* Ba3LaCuAs4 [P21/c]: r2SCAN computed band gap 0.40 eV
* AlNi4PSe4 [P-3m1, No. 164]: r2SCAN+rVV10 formation energy -0.54 eV per atom